Calculated properties

Calculations on Ba2ZrTiSe6 (Fm-3m, no. 225) with rSCAN (remark: doubtful: it includes the strain energy of another functional's geometry) yield a formation energy per atom of -1.75 eV per atom.
With WC, we obtain for MoRe8 (I4/mmm) (remark: doubtful: it includes the strain energy of another functional's geometry) a formation energy per atom of 0.27 eV per atom.
Calculations on Li3AgCl4 (I-42m) with SCAN (remark: doubtful: it includes the strain energy of another functional's geometry) yield a formation energy per atom of -1.71 eV per atom.
Calculations on ZnCd3S2Te2 (Cm, no. 8) with optB88-vdW (remark: doubtful: it includes the strain energy of another functional's geometry) yield a formation energy per atom of -0.56 eV per atom.
Calculations on SrPbTeO6 (P312) with GGA-PBEsol yield a formation energy per atom of -1.56 eV per atom.
With GGA-PBEsol, we obtain for dialuminum tritelluride (Al2Te3) (I4_1md, no. 109) a formation energy per atom of -0.37 eV per atom. In experiments on Al2Te3 (phase not stated), the formation enthalpy is -78 kcal/mol (298 K, combustion microbomb calorimetry).
With RPA@r²SCAN, we obtain for LiCd2AlO4 (I-42m, no. 121) a formation energy per atom of -2.04 eV per atom.
With r²SCAN, we obtain for CaMgAgEu (F-43m) (remark: not the ground state) a formation energy per atom of -0.13 eV per atom.
Calculations on Li2AlInSeS3 (P1, no. 1) with r²SCAN+D4 (remark: doubtful: it includes the strain energy of another functional's geometry) yield a formation energy per atom of -1.31 eV per atom.
Calculations on Pt2CuAl (I4/mmm, no. 139) with PET-MAD-S 1.6 (machine-learned potential) yield a formation energy per atom of -0.77 eV per atom.
Calculations on AISe (AgInSe2) (P3m1, no. 156) with MACE-MPA-0 (machine-learned potential) yield a formation energy per atom of -0.37 eV per atom. In experiments on AgInSe2 (I-42d), the formation enthalpy is -241.8 kJ/mol, or -0.6265 eV/atom.
With optB88-vdW, we obtain for ordered Mg0.2Zn0.8Te (I-4, no. 82) (remark: doubtful: it includes the strain energy of another functional's geometry) a formation energy per atom of -0.54 eV per atom.
With GGA-PBEsol, we obtain for ordered CdS0.6Se0.4 (R-3m, no. 166) a formation energy per atom of -0.52 eV per atom.
With HSE, we obtain for CuGaAl (P4/nmm, no. 129) (remark: doubtful: it includes the strain energy of another functional's geometry) a formation energy per atom of -0.12 eV per atom.
Calculations on Zr3Te5Se (R3) with BEEF-vdW yield a formation energy per atom of -0.94 eV per atom.
Calculations on ZrTiMoLi (F-43m) with r²SCAN yield a formation energy per atom of 0.13 eV per atom.